Simulation summary

Task: estimate the r²SCAN result for TlNi2SbTe2 [P63/mmc].
Answer: shear modulus 15 GPa and Young's modulus 40 GPa